Formula & Symmetry & Method & Mean atomic volume [Å^3/atom] \\
\hline
In$_{2}$Sn$_{2}$S$_{5}$ & P-3m1, trigonal & r2SCAN+rVV10 & 25 \\
NaAgFe$_{2}$S$_{4}$ & Pc, monoclinic & r2SCAN & 22 \\
GaBi & Pnnm & r2SCAN+rVV10 & 31 \\
CoHf2O5 & P63/mmc & r2SCAN+U & 11 \\